DFT results

Q: What does PBEsol give for tungsten molybdenum oxide (WMoO6) [Cmm2, No. 35] (remark: doubtful)?
A: The calculated E_g is 1.03 eV.

Task: estimate the HSE06 result for indium gallium selenide (InGaSe2) [R3m, No. 160].
Answer: calculated E_g 0.98 eV

Task: estimate the PBEsol result for Nb2CN (11-20) [P-6m2, No. 187] (4.5 Å thin film).
Answer: calculated E_g 0.00 eV

Q: What does PBE+D3(BJ) give for the (010) surface of Al2AsP [Pmc21] (20.4 Å film)?
A: The calculated E_g is 1.42 eV.

Task: estimate the PBEsol result for yttrium iron cobalt boride (Y2Fe3CoB4) [C222, No. 21].
Answer: calculated E_g 0.00 eV

Q: What does RPBE give for GaIn2AsSb2 (010) [Imm2, No. 44] (20.2 Å thin film) (remark: doubtful: the gap is so narrow that the bands may be crossed or inverted)?
A: The calculated E_g is 0.04 eV.

Task: estimate the HSE06@PBE result for a freestanding sheet of GaInSeTe [R3m, No. 160] (4 monolayers).
Answer: calculated E_g 0.63 eV

Q: What does HSE06 give for a (11-20) film of TaN (about 7 Å thick, with Nb for the outermost Ta)?
A: The calculated E_g is 0.00 eV.